Simulation summary

* TiSi$_{2}$ (Fddd), unsupported 0.62-nm-thick nanosheet with (010) faces, made, a < b < c, 9 atomic layers thick, both surfaces Si-terminated, cut 0.72 Å above the next Ti plane, T = 300 K, transport along [10$\bar{1}$]: RPBE on rescaled r2SCAN geometries (remark: not checked against measurements) ballistic electrical conductance per unit transverse length 3.64 G₀/nm, ballistic conductance per unit area 0.453 ×10¹⁵ S/m², per-area ballistic conductance ratio (G/A)/(G/A)_bulk 0.786, bulk-normalized conductivity (CRTA, same τ as bulk) 0.441
* CuAl$_{2}$ (I4/mcm), unsupported 1.98-nm-thick nanosheet with (110) faces, made, 19 atomic planes, Al termination top and bottom, bulk-truncated d$_{12}$(Al–Cu) = 0.77 Å, 300 K, I ∥ [001]: PBEsol on rescaled r2SCAN geometries (remark: not checked against measurements) ballistic-limit G/W (chemical potential shift Δμ = -0.2 eV) 25.0 G₀/nm, ballistic-limit G/W (chemical potential shift Δμ = -0.1 eV) 25.9 G₀/nm, ballistic-limit G/W (chemical potential shift Δμ = +0.1 eV) 27.2 G₀/nm, ballistic-limit G/W (chemical potential shift Δμ = +0.2 eV) 26.3 G₀/nm
* Pt (Fm$\bar{3}$m), unsupported 0.69-nm-thick nanosheet with (110) faces, made, [001] transport, 5 ML slab, 300 K: PBEsol + non-self-consistent spin-orbit coupling (remark: not checked against measurements) ballistic-limit G/W (chemical potential shift Δμ = -0.2 eV) 9.26 G₀/nm, ballistic-limit G/W (chemical potential shift Δμ = -0.1 eV) 10.5 G₀/nm, ballistic-limit G/W (chemical potential shift Δμ = +0.1 eV) 8.90 G₀/nm, ballistic-limit G/W (chemical potential shift Δμ = +0.2 eV) 8.53 G₀/nm
* MoP (P$\bar{6}$m2), unsupported 0.49-nm-thick nanosheet with (11$\bar{2}$0) faces, made, [0001] transport, 3 ML slab, 300 K: RPBE on rescaled r2SCAN geometries (remark: not checked against measurements) ballistic electrical conductance per unit transverse length 1.81 G₀/nm, ballistic conductance per unit area 0.288 ×10¹⁵ S/m², per-area ballistic conductance ratio (G/A)/(G/A)_bulk 0.391, bulk-normalized conductivity (CRTA, same τ as bulk) 0.271
* Rh (Fm$\bar{3}$m), unsupported 2.29-nm-thick nanosheet with (110) faces, made, [001] transport, 17 ML slab, 300 K: PBEsol on rescaled r2SCAN geometries (remark: not checked against measurements; functionals differ widely on its moments) ballistic-limit G/W (chemical potential shift Δμ = -0.2 eV) 39.9 G₀/nm, ballistic-limit G/W (chemical potential shift Δμ = -0.1 eV) 42.1 G₀/nm, ballistic-limit G/W (chemical potential shift Δμ = +0.1 eV) 48.9 G₀/nm, ballistic-limit G/W (chemical potential shift Δμ = +0.2 eV) 51.4 G₀/nm
* PtAl (P2$_{1}$3), unsupported 0.69-nm-thick nanosheet with (110) faces, made, atomic layers: 12, termination: Al on Al/Pt (both surfaces), as-cut outer layer spacing: 0.65 Å, temperature: 300 K, current direction: [1$\bar{1}$0]: PBEsol + non-self-consistent spin-orbit coupling on rescaled r2SCAN geometries (remark: not checked against measurements) ballistic-limit G/W (chemical potential shift Δμ = -0.2 eV) 4.64 G₀/nm, ballistic-limit G/W (chemical potential shift Δμ = -0.1 eV) 4.29 G₀/nm, ballistic-limit G/W (chemical potential shift Δμ = +0.1 eV) 4.53 G₀/nm, ballistic-limit G/W (chemical potential shift Δμ = +0.2 eV) 4.22 G₀/nm
* Cu (Fm$\bar{3}$m), unsupported 0.76-nm-thick nanosheet with (110) faces, made, 6-atomic-layer slab, ordered H adsorption on the top side at a coverage of 5.5 × 10¹⁴ atoms/cm², conduction along [001] at 300 K: PBEsol on rescaled r2SCAN geometries (remark: not checked against measurements) ballistic-limit G/W (chemical potential shift Δμ = -0.2 eV) 7.16 G₀/nm, ballistic-limit G/W (chemical potential shift Δμ = -0.1 eV) 7.19 G₀/nm, ballistic-limit G/W (chemical potential shift Δμ = +0.1 eV) 7.32 G₀/nm, ballistic-limit G/W (chemical potential shift Δμ = +0.2 eV) 7.42 G₀/nm
* CoAl (Pm$\bar{3}$m), unsupported 4.99-nm-thick nanosheet with (110) faces, made, [001] transport, 25 ML slab, 300 K: DFT-PBEsol (remark: not checked against measurements) ballistic-limit G/W (chemical potential shift Δμ = -0.2 eV) 29.7 G₀/nm, ballistic-limit G/W (chemical potential shift Δμ = -0.1 eV) 29.8 G₀/nm, ballistic-limit G/W (chemical potential shift Δμ = +0.1 eV) 38.9 G₀/nm, ballistic-limit G/W (chemical potential shift Δμ = +0.2 eV) 52.8 G₀/nm
* Ir (Fm$\bar{3}$m), unsupported 3.11-nm-thick nanosheet with (111) faces, made, 14-atomic-layer slab, ordered H adsorption on the top side at a coverage of 7.8 × 10¹⁴ atoms/cm², conduction along [1$\bar{2}$1] at 300 K: RPBE on rescaled r2SCAN geometries (remark: not checked against measurements) ballistic electrical conductance per unit transverse length 60.9 G₀/nm, ballistic conductance per unit area 1.50 ×10¹⁵ S/m², per-area ballistic conductance ratio (G/A)/(G/A)_bulk 0.760, bulk-normalized conductivity (CRTA, same τ as bulk) 0.599, ballistic conductance relative to the clean film along the same crystal direction 0.904
* Ta (Im$\bar{3}$m), unsupported 0.5-nm-thick nanosheet with (100) faces, made, [011] transport, 3 ML slab, 300 K: PBEsol + non-self-consistent spin-orbit coupling on rescaled r2SCAN geometries (remark: not checked against measurements) ballistic electrical conductance per unit transverse length 6.46 G₀/nm, ballistic conductance per unit area 1.02 ×10¹⁵ S/m², per-area ballistic conductance ratio (G/A)/(G/A)_bulk 0.563, bulk-normalized conductivity (CRTA, same τ as bulk) 0.426
* Ru (P6$_{3}$/mmc), unsupported 0.64-nm-thick nanosheet with (0001) faces, made, 3-atomic-layer slab, ordered F adsorption on the top side at a coverage of 7.9 × 10¹⁴ atoms/cm², conduction along [1$\bar{1}$00] at 300 K: RPBE on rescaled r2SCAN geometries (remark: not checked against measurements) ballistic-limit G/W (chemical potential shift Δμ = -0.2 eV) 12.4 G₀/nm, ballistic-limit G/W (chemical potential shift Δμ = -0.1 eV) 12.1 G₀/nm, ballistic-limit G/W (chemical potential shift Δμ = +0.1 eV) 11.8 G₀/nm, ballistic-limit G/W (chemical potential shift Δμ = +0.2 eV) 11.8 G₀/nm
* RuAl (Pm$\bar{3}$m), unsupported 0.75-nm-thick nanosheet with (100) faces, made, conduction along [010] at 300 K, ordered array of 5.6 nitrogen adatoms per nm² on the upper face of 5 atomic layers ending in aluminum on both sides: RPBE on rescaled r2SCAN geometries (remark: not checked against measurements) ballistic-limit G/W (chemical potential shift Δμ = -0.2 eV) 7.82 G₀/nm, ballistic-limit G/W (chemical potential shift Δμ = -0.1 eV) 7.04 G₀/nm, ballistic-limit G/W (chemical potential shift Δμ = +0.1 eV) 6.02 G₀/nm, ballistic-limit G/W (chemical potential shift Δμ = +0.2 eV) 5.29 G₀/nm